First-principles data

At the HSE06 level, Cd incorporated on the Zn sublattice in Mn3O7Zn (space group R-3) (1/4 substitution) (remark: not the ground state) shows a calculated widest band gap in the vicinity of the Fermi level of 3.465 eV, a calculated HOMO-LUMO energy gap ΔEHL of 3.465 eV, a M_tot per cell of 36 μB and a maximum site-projected spin moment of 2.745 μB.
At the HISS level, Al7As5P2 (space group I-4m2) shows a calculated widest band gap in the vicinity of the Fermi level of 2.410 eV and a calculated HOMO-LUMO energy gap ΔEHL of 2.410 eV.